DFT results

We ran GGA-PBEsol on NiSc (Pm-3m) (remark: without LO-TO splitting) and found that its highest Γ-point phonon frequency is 200 cm^-1.
We ran DFT-LDA on WMo3O12 (Pm) (+2.4% uniaxial strain along [100]) and found that its calculated electronic band gap is 1.77 eV.
When SrMn2As2 (P-3m1) (spins alternating (11-20) planes) is calculated with GGA-PBEsol, the average volume per atom is 21.4 Å³ per atom.
We ran MACE-MPA-0 (machine-learned potential) on CoCu (R-3m, no. 166) and found that its minimum optical phonon frequency ω_min at the Γ point (imaginary modes negative) is 119.5 cm^-1.
When Co5Ni4Mn (P3m1, no. 156) (uniaxial strain ε = -3% along [1-100]) is calculated with GGA-PBEsol, the mean transverse normal strain is 0.946 %.
We ran DFT-LDA on Pt2CoFeB4 (Pm, no. 6) ((100) in-plane biaxial strain of -1.6%) and found that its calculated electronic band gap is 0.00 eV.
We ran r²SCAN on Ga2InAlO6 (R3, no. 146) and found that its average electron effective mass is 0.28 m0.
Experimentally, MnS (Fm-3m) has a formation enthalpy of -51.2 kcal/mol (α, 298 K). We ran GGA-PBE on alpha-MnS (Fm-3m, no. 225) (remark: not the ground state; doubtful) and found that its heat of formation is -0.45 eV atom⁻¹.
When In2Al2N3Sb (P3m1) (-2% biaxial strain in the (0001) plane) is calculated with optB88-vdW, the DOS within ~0.2 eV of E_F is 0.129 states/eV per atom.
We ran GGA-PBEsol on Ta2AsP (Imm2, no. 44) and found that its average volume per atom is 16.3 Å³ per atom.
When a sheet of InB2N3 (+1.5% in-plane uniaxial strain perpendicular to the shortest lattice vector) is calculated with HSE, the calculated E_g^dir is 4.339 eV.
When rock-salt SnSb (Fm-3m, no. 225) is calculated with WC, the DOS within ~0.2 eV of E_F is 0.434 states/eV per atom and the average band velocity magnitude at E_F is 13.73 10⁵ m/s.